amorphous In-Zn oxide (In:Zn = 1:5), Zn atom (neighbours O at 1.92, 1.99 and 2.06 Å; nearest metal Zn at 2.99 Å; 1.9 Å from the defect) at an O vacancy (charge +1; the missing O was bonded to 4 Zn; nearest metals Zn at 1.8 Å, Zn at 1.9 Å, Zn at 2.0 Å, Zn at 2.5 Å and Zn at 3.2 Å) / HSE06 on r²SCAN geometries (remark: not checked against measurements; a learned potential made the glass; the isotropic part lacks core polarization; this form is never the stable one in HSE06) / zinc-67 isotropic hyperfine constant: 128 MHz / principal ⁶⁷Zn hyperfine coupling constant of smallest magnitude: 119 MHz / ⁶⁷Zn HFC tensor principal value of intermediate magnitude: 121 MHz / ⁶⁷Zn hyperfine coupling Azz (largest-magnitude principal value): 142 MHz
adsorbate-free (111) surface of CoSi₂ with Si/Co/Si as its top three atomic layers, C atom (in C6H18N3Si; bonded to 3 H and N; one of 6 alike) of reacted SiH(NMe2)3 (split into C6H18N3Si (on Co and Si) and H (on Co)), adsorbed at a surface density of 0.91 × 10¹⁴ per cm² / RPBE ΔSCF on r²SCAN+rVV10 geometries (remark: its lab check passed, but had no case like this; other products may be lower) / carbon 1s electron binding energy below the Fermi level after calibration against a single experimental peak: 285.91 eV
amorphous In-Ga-Zn-O (In:Ga:Zn = 2:3:1), O atom (neighbours Ga at 1.79 Å (which has 4 O), In at 2.09 Å (6 O); 3.47 Å from the defect) at an O vacancy (charge +2; the missing O was bonded to 1 In, 1 Ga and 1 Zn; nearest metals In at 2.8 Å, Zn at 2.9 Å, Ga at 3.1 Å, In at 3.3 Å and Ga at 3.5 Å) / r2SCAN meta-GGA (remark: not checked against measurements; a learned potential made the glass; includes a lasting rearrangement of the glass; without the cell's charged background, about 0.2 eV higher per unit of positive charge; with the core hole its sign may differ) / initial-state O 1s core-level binding energy shift relative to the O average in the defect-free film: -0.42 eV / O 1s BE shift (initial state only, same atom, defective minus pristine): 0.68 eV
β-gallium oxide [C2/m, #12], Au-for-Ga substitution, ground-state configuration in each charge state / HSE06 hybrid DFT (remark: not checked against measurements) / ΔV_rel (q = +1, EF = EV): 5.8 Å^3 / relaxation volume at charge +1, Fermi level at the bottom of the conduction band: 13.2 Å^3
perovskite BaTiO3, (001) film at -2% biaxial strain, space group P4mm / DFT (PBEsol) (remark: not checked against measurements) / computed E_gap: 1.9 eV
monoclinic HfO2(010) between W(110) electrodes, model's 2 W atoms bonded to seven W, two O and one Hf in the electrode in a stack / PBEsol on r²SCAN geometries (remark: atoms' shifts narrowly missed their lab check; one small model of the interface) / mean initial-state W 4f BE shift vs. the mean BE inside the electrode: 0.57 eV / lowest W 4f binding energy shift in the initial-state approximation, relative to the average binding energy in the electrode interior: 0.48 eV / maximum initial-state contribution to the W 4f binding-energy shift, measured from the mean line inside the electrode: 0.66 eV
gas-phase dissociative electron attachment e⁻ + Htriaz → (CH3)2CHNNNH⁻ + iPr, parent molecule: 1,3-diisopropyltriazene / PBE0-D3(BJ)//ωB97X-D3(BJ) (remark: not checked against measurements) / thermochemical threshold at 0 K: 1.35 eV
HfO₂(1̄11) (monoclinic, fluorinated surface, 18.3 F/nm²), reaction Hf* + 4 F* + SiI4(g) → Hf vacancy + HfF3I(g) + SiFI3(g) at a top Hf atom (originally bonded to already come out onto the surface, 6.3 Å from its site, and has 6 F), after surface restructuring, in a cell of 1.31 nm² / r²SCAN+rVV10 (remark: this method missed its lab check on which materials etch; the surface has many rebuilt forms, and lower ones may exist; the surface is metastable, as it has a lower form) / energy of the overall reaction per atom removed: 2.59 eV